Computed values

Hf₀.₅Zr₀.₅O₂:(Al,P) in the polar Pca2₁ phase, on 6.25% and 6.25% of cation sites respectively, cell and ions relaxed to zero stress, single Hf₁₄Zr₁₄Al₂P₂O₆₄ SQS cell; r2SCAN+rVV10 (remark: not checked against measurements); a lattice parameter 5.259 Å; cell length b 5.006 Å; c-axis lattice parameter 5.075 Å
rock-salt MgO with 2 Y in place of Mg and 1 vacant Mg site in a 16 f.u. cell, lowest-energy configuration found, zero stress, space group C2, pseudocubic axes with a ≤ b ≤ c; GGA-PBEsol (remark: not checked against measurements); unit cell parameter a 4.286 Å; unit-cell dimension b 4.324 Å; c-axis lattice constant 4.324 Å; volume per f.u. 20.04 Å^3; largest absolute difference between a cell angle and 90° 0.4 deg
cubic zinc-blende AlN with 8.33% of the cations substituted by Li and 16.7% by Ti, cell and ions relaxed to zero stress, single Al₃₆Ti₈Li₄N₄₈ SQS cell; GGA-PBEsol (remark: not checked against measurements); a lattice parameter 4.425 Å
Be/W co-substituted anatase TiO₂ with 1 Be and 1 W on the Ti sublattice per 16 f.u., stress-free P1 structure, lowest-energy arrangement identified, parent anatase axes, a ≤ b; LDA (remark: not checked against measurements); unit cell parameter a 3.738 Å; unit-cell dimension b 3.766 Å; c-axis lattice constant 9.405 Å; volume per f.u. 33.10 Å^3; largest absolute difference between a cell angle and 90° 0.7 deg
wurtzite ZnO with S on 8.33% of the anion sites, stress-free, Zn48O44S4 cell; r2SCAN+rVV10 (remark: not checked against measurements); a lattice parameter 3.268 Å; c-axis lattice parameter 5.278 Å
defective BaZrO₃ in the perovskite structure with 1 O vacancy and 1 Zr-site Ca per 8 f.u., lowest-energy ordering sampled, stress-free Pm structure, pseudocubic axes labeled so that a ≤ b ≤ c; GGA-PBEsol (remark: not checked against measurements); unit cell parameter a 4.179 Å; unit-cell dimension b 4.191 Å; c-axis lattice constant 4.209 Å; volume per f.u. 73.71 Å^3; average bond angle at anions shared by neighboring octahedra 168.7 deg; largest absolute difference between a cell angle and 90° 0.2 deg
Be-doped layered hexagonal ZnO (25% of cation sites, layers held flat), epitaxially strained to the (0001) plane of the wurtzite phase at -3% biaxial strain, single Zn₃₆Be₁₂O₄₈ SQS; r2SCAN+rVV10 (remark: not checked against measurements); a lattice parameter 2.996 Å; c-axis lattice parameter 5.649 Å
layered hexagonal phase of ZnO with zirconium on 2.08% of the cation sites and a compensating cation-vacancy concentration of 2.08% of those sites, constrained to stay flat, cell and ions relaxed to zero stress, single Zn₄₆ZrO₄₈ SQS cell; r²SCAN (remark: not checked against measurements); a lattice parameter 3.425 Å; c-axis lattice parameter 4.480 Å